First-principles data

We ran DFT-r2SCAN on orthorhombic zinc germanium dinitride in Pna2$_{1}$ and found that its ΔE$_{f}$ is -0.34 eV atom⁻¹.

We ran r2SCAN+rVV10 on La4C2Br5 in Immm and found that its ΔE$_{f}$ is -1.70 eV atom⁻¹.

We ran DFT-r2SCAN on a random alloy of Mo0.762V0.238Si2 in P6222 and found that its ΔE$_{f}$ is -0.45 eV atom⁻¹.

When the Sr-La-Pd compound SrLaPd in Cmcm is calculated with r2SCAN+rVV10, the ΔE$_{f}$ is -0.50 eV atom⁻¹.

When a random alloy of Mg2.25Sn0.75N2 in Ia-3 is calculated with DFT-r2SCAN (remark: The cell didn't keep the structure that is given, since its atoms moved up to 1.9 Å from their sites and it was strained by 6%, so its values are those of a distorted form), the ΔE$_{f}$ is -0.47 eV atom⁻¹.

We ran DFT-r2SCAN on Ba(BF4)(PF6) in P-62m and found that its ΔE$_{f}$ is -3.30 eV atom⁻¹.

When a random alloy of FeCo0.733Si0.267 in Pm-3m is calculated with DFT-r2SCAN, the ΔE$_{f}$ is -0.15 eV atom⁻¹.

We ran r2SCAN+rVV10 on the rubidium thallium lead sulfide RbTlPbS$_{2}$ in C2/m and found that its ΔE$_{f}$ is -0.73 eV atom⁻¹.

When Cl1 H2 S2 Y1 in P2$_{1}$/m is calculated with r2SCAN+rVV10, the ΔE$_{f}$ is -1.36 eV atom⁻¹.

We ran r2SCAN+U on Ba1 Fe2 O12 Se4 in P2/c and found that its ΔE$_{f}$ is -1.47 eV atom⁻¹.

We ran r2SCAN+rVV10 on B1 Nb1 Se1 in R$\bar{3}$m and found that its ΔE$_{f}$ is -0.93 eV atom⁻¹.

We ran r2SCAN+rVV10 on a random solid solution of Mg$_{x}$Mn$_{1-x}$Se (x = 0.25) in P6$_{3}$mc and found that its ΔE$_{f}$ is -1.03 eV atom⁻¹.

We ran r2SCAN+rVV10 on a random solid solution of Mo(S$_{1-x}$Te$_{x}$)$_{2}$ (x = 0.25) in P6$_{3}$/mmc and found that its ΔE$_{f}$ is -0.80 eV atom⁻¹.

We ran DFT-r2SCAN on the barium lutetium oxide Ba$_{3}$Lu$_{2}$O$_{6}$ in I4/mmm and found that its ΔE$_{f}$ is -3.27 eV atom⁻¹.

When a random solid solution of Co$_{1-x}$Rh$_{x}$ (x = 0.254) in Fm$\bar{3}$m is calculated with DFT-r2SCAN, the ΔE$_{f}$ is 0.03 eV atom⁻¹.

We ran DFT-r2SCAN on a random solid solution of Nb$_{1-x}$Au$_{x}$ (x = 0.5) in Im$\bar{3}$m (remark: The cell didn't keep the structure that is given, since its atoms lie 0.33 Å (rms) from their sites and it was strained by 9%, so its values are those of a distorted form) and found that its ΔE$_{f}$ is -0.04 eV atom⁻¹.